DFT results

At the one-shot HSE06 on r2SCAN+rVV10 orbitals and geometries level, a freestanding (011)-oriented Hf0.5Zr0.5O2 thin film 4 cation layers thick, cut from the ferroelectric orthorhombic Pca2_1 phase (polar axis c, Hf and Zr in alternate planes, with 1 × (OH⁻ added on the positive face and H⁺ added on the negative face) per 37 Å² cell) (remark: not checked against measurements; sensitive to the arrangement of H; the k-mesh can miss a band edge) shows an ionization potential (IP) on the positive-polarization side of 7.85 eV, an IE of the P⁻ face of 6.72 eV, an EA of the positively polarized surface of 2.49 eV, an EA of the negatively polarized surface of 1.36 eV and a theoretical bandgap (counting any surface states) of 5.36 eV. According to one-shot HSE06 on r2SCAN+rVV10 orbitals and geometries, a t-ZrO2 (101) slab in vacuum (P42/nmc, 5 cation layers) (indexed on a 3.6 × 3.6 × 5.2 Å cell, with 1 HF taken up on each face per 45 Å² cell) (remark: not checked against measurements; sensitive to the arrangement of H; the k-mesh can miss a band edge) has an E_vac − E_VBM averaged over both surfaces of 8.38 eV, a depth of the conduction band minimum below the vacuum level, averaged over both faces of 2.59 eV and a theoretical bandgap (counting any surface states) of 5.79 eV. According to r2SCAN+rVV10, a free-standing (011) slab of monoclinic (P21/c) HfO2 with 8 cation layers (at -3% biaxial strain, bare) (remark: not checked against measurements; the k-mesh can miss a band edge) has an E_vac − E_VBM averaged over both surfaces of 7.32 eV, a depth of the conduction band minimum below the vacuum level, averaged over both faces of 2.69 eV and a theoretical bandgap (counting any surface states) of 4.64 eV. At the r2SCAN+rVV10 level, the 4-cation-layer brookite TiO2(001) slab in vacuum (indexed on a 9.2 × 5.4 × 5.1 Å cell, bare) (remark: not checked against measurements; the k-mesh can miss a band edge) shows an E_vac − E_VBM averaged over both surfaces of 7.26 eV, a depth of the conduction band minimum below the vacuum level, averaged over both faces of 4.63 eV and a theoretical bandgap (counting any surface states) of 2.63 eV.